Pt15CdSi8 in I-4m2 / r2SCAN / net magnetic moment μ: 0.00 μ_B/atom
orthorhombic HfOZr₂ in Pnna, orthorhombic / r2SCAN / atomic volume: 17.8 A^3/atom
orthorhombic Cs₂GeTe₄ in Pnma, orthorhombic / G₀W₀@r2SCAN (with r2SCAN's spin-orbit coupling added) / calculated minimum direct gap minus fundamental gap from G0W0 with spin-orbit coupling: 0.03 eV
PrCuGe2 in Cmcm / r2SCAN+rVV10 / heat of formation: -0.66 eV per atom
orthorhombic barium metasilicate, Ga incorporated on the Si sublattice / the study of a defect (r2SCAN, against HSE06's band edges, with one trapped carrier's self-interaction removed) / defect formation energy at mid-gap under the most favorable growth conditions: 0.50 eV
tetragonal ZnO (zinc monoxide) in P4₂/mmc, tetragonal / r2SCAN / heat of formation: -1.29 eV per atom [measured: ZnO (zincite, P63mc): formation enthalpy -348.28 kJ/mol (298 K)]
cubic Co₇Ti in Fm-3m, cubic / r2SCAN / modulus of rigidity: 101 GPa / Young modulus: 257 GPa
hexagonal ordered Ti₅Ge₁.₅Si₁.₅ in P-62m, hexagonal / r2SCAN / area-averaged γ of the equilibrium crystal shape (ECS): 2.134 J/m² / area fraction of the dominant facet family in the Wulff shape: 35 % / flatness of the Wulff polyhedron: 1.14 / elongation of the Wulff shape: 1 / sphericity of the Wulff shape: 0.96 / E_form (5 nm NP): -0.512 eV per atom
trigonal Ca₂O₃V in P-3m1, trigonal, (10-12)-oriented surface / r2SCAN+U+rVV10 / valence band maximum below the vacuum level: 1.97 eV
rhombohedral Al₂Cd₂O₅ in R3m, rhombohedral / r2SCAN / atomic volume: 11.7 A^3/atom
monoclinic SrAl(HAsO₄)(AsO₄)·2H₂O in P2₁, monoclinic / r2SCAN+rVV10 / volumetric mass density: 3.07 g/cm³ / signed distance to the hull of all other phases (positive above): 55 meV atom⁻¹ / E_coh: 4.51 eV per atom
tetragonal ordered CdTe₀.₂S₀.₈ in I-4m2, tetragonal / r2SCAN+rVV10 / volumetric mass density: 5.08 g/cm³ / signed distance to the hull of all other phases (positive above): 23 meV atom⁻¹ / E_coh: 2.85 eV per atom
CaTi2O5 in Pmmn / r2SCAN / net magnetic moment μ: 0.00 μ_B/atom
monoclinic Ba₁₂O₄₈SiSr₄Ti₁₅ in Cm, monoclinic / r2SCANh / atomic volume: 12.6 A^3/atom
orthorhombic Ga₂Se₂SrTe₂ in Cccm, orthorhombic / HSE06 / heat of formation: -1.03 eV per atom
monoclinic InS₄Sb in P2/m, monoclinic / HSE06 / calculated smallest direct gap: 1.31 eV / calculated SOC-corrected band gap: 0.99 eV